First-principles data

a ferroelectric o-phase (Pca21) Hf0.5Zr0.5O2 (001) layer between two grounded Ti-terminated TiN (111) contacts (8 cation planes thick, ordered alloy, rock-salt TiN strained to fit the film, abrupt single-domain model, polarization counted from cubic fluorite, with Nb in place of all the outermost cations and 1/2 O added for each outermost cation at its top interface, polarized away from the top interface, at the interface that the polarization points toward) was studied in r²SCAN+rVV10 (remark: not checked against measurements; the film became distorted at an interface; the film reconstructed here), where its areal density of O(film)–Ti(electrode) contacts equals 22.7 per nm², its minimum distance between O in the film and Ti in the electrode equals 2.08 angstrom, its interatomic distance averaged over O(film)···Ti(electrode) contacts equals 2.18 angstrom, its areal density of Hf(film)–Ti(electrode) contacts equals 11.4 per nm², its minimum distance between Hf in the film and Ti in the electrode equals 2.86 angstrom and its interatomic distance averaged over Hf(film)···Ti(electrode) contacts equals 3.20 angstrom.